formula, symmetry, method, result
tetragonal MnCo8, I4/mmm, r²SCAN, imaginary part of the dielectric constant due to interband transitions at 3 eV 17; imaginary part of the dielectric constant due to interband transitions at 5 eV 5.0
trigonal La3N2Se, P-3m1, r²SCAN, imaginary part of the dielectric constant due to interband transitions at 3 eV 4.5; imaginary part of the dielectric constant due to interband transitions at 5 eV 7.4
Cu3Si, Pmmm, r²SCAN, imaginary part of the dielectric constant due to interband transitions at 3 eV 11; imaginary part of the dielectric constant due to interband transitions at 5 eV 6.9
monoclinic Sc2Po3, C2/m, r2SCAN+rVV10, imaginary part of the dielectric constant due to interband transitions at 3 eV 10; imaginary part of the dielectric constant due to interband transitions at 5 eV 7.8
tetragonal HfTiMnRh, P4mm, r²SCAN, imaginary part of the dielectric constant due to interband transitions at 0.5 eV 84; imaginary part of the dielectric constant due to interband transitions at 0.75 eV 56; imaginary part of the dielectric constant due to interband transitions at 1 eV 40; imaginary part of the dielectric constant due to interband transitions at 1.25 eV 31; imaginary part of the dielectric constant due to interband transitions at 1.5 eV 27; imaginary part of the dielectric constant due to interband transitions at 2 eV 23
hexagonal Ir2PtZn6, P6/mmm, r²SCAN, imaginary part of the dielectric constant due to interband transitions at 3 eV 6.9; imaginary part of the dielectric constant due to interband transitions at 5 eV 12
Ta5Ga3B, P63/mcm, r²SCAN, imaginary part of the dielectric constant due to interband transitions at 0.5 eV 71; imaginary part of the dielectric constant due to interband transitions at 0.75 eV 41; imaginary part of the dielectric constant due to interband transitions at 1 eV 30; imaginary part of the dielectric constant due to interband transitions at 1.25 eV 23; imaginary part of the dielectric constant due to interband transitions at 1.5 eV 24; imaginary part of the dielectric constant due to interband transitions at 2 eV 22
Cu8Ga3, C2/m, r²SCAN, imaginary part of the dielectric constant due to interband transitions at 0.5 eV 50; imaginary part of the dielectric constant due to interband transitions at 0.75 eV 23; imaginary part of the dielectric constant due to interband transitions at 1 eV 12; imaginary part of the dielectric constant due to interband transitions at 1.25 eV 7.6; imaginary part of the dielectric constant due to interband transitions at 1.5 eV 7.7; imaginary part of the dielectric constant due to interband transitions at 2 eV 10
hexagonal NdOs2, P6_3/mmc, r²SCAN, imaginary part of the dielectric constant due to interband transitions at 0.5 eV 66; imaginary part of the dielectric constant due to interband transitions at 0.75 eV 67; imaginary part of the dielectric constant due to interband transitions at 1 eV 52; imaginary part of the dielectric constant due to interband transitions at 1.25 eV 42; imaginary part of the dielectric constant due to interband transitions at 1.5 eV 40; imaginary part of the dielectric constant due to interband transitions at 2 eV 34
orthorhombic Pd8AlSn2, Immm, r²SCAN, imaginary part of the dielectric constant due to interband transitions at 0.5 eV 41; imaginary part of the dielectric constant due to interband transitions at 0.75 eV 37; imaginary part of the dielectric constant due to interband transitions at 1 eV 38; imaginary part of the dielectric constant due to interband transitions at 1.25 eV 33; imaginary part of the dielectric constant due to interband transitions at 1.5 eV 25; imaginary part of the dielectric constant due to interband transitions at 2 eV 18
tetragonal Y4RuAg3, P4/mmm, r²SCAN, imaginary part of the dielectric constant due to interband transitions at 3 eV 7.5; imaginary part of the dielectric constant due to interband transitions at 5 eV 7.0
orthorhombic Sr2PdZn5, Cmcm, r²SCAN, imaginary part of the dielectric constant due to interband transitions at 3 eV 7.1; imaginary part of the dielectric constant due to interband transitions at 5 eV 3.4